compound  symmetry  method  theoretical minimum direct energy gap [eV]  mass per unit volume [g/cc]  decomposition energy (negative if stable) [meV atom⁻¹]
Ca3In2Ge3O12  Ia-3d  r²SCANh  4.48  5.08  -55